DFT results

Within RPBE, P substituting for Co at the basal ⟨a⟩ edge dislocation in cobalt in P63/mmc (b = 1/3⟨11-20⟩, ξ ∥ ⟨1-100⟩, gliding on (0001), periodic images of the defect 8.7 Å apart along the line) is found to have a shortest interatomic distance to P at the core of 2.32 Å, a Löwdin charge on P at the dislocation core of -0.49 e, a Hirshfeld magnetic moment of P at the dislocation core of 0.06 Bohr magnetons, a distance r from the core center, most stable site of 5.0 Å and an excess Voronoi volume of its most stable site in the clean dislocation core of -2.4 %. Within r²SCAN, P_S substitutional defect at a 30° Shockley partial with Zn core in zinc sulfide in F-43m (Burgers vector 1/6⟨112⟩, line along ⟨110⟩, glide plane (111), core structure: glide set, unreconstructed, one defect per 15.2 Å of line) is found to have a d_min(P–X) in bulk, X = any neighboring atom, charge state -1 of 2.26 Å and a Löwdin charge of P in the bulk, charge state -1 of -1.49 e. P on Si's site at the Si core of the basal 90° Shockley partial in SiC in P63mc (4H polytype, Burgers vector 1/3⟨1-100⟩, line along ⟨11-20⟩, glide plane (0001), core structure: glide set, with the single-period reconstruction, one defect per 12.3 Å of line) was studied in r²SCAN, where its d_min(P–X) in bulk, X = any neighboring atom, charge state +1 equals 1.82 Å and its Löwdin charge of P in the bulk, charge state +1 equals 1.30 e.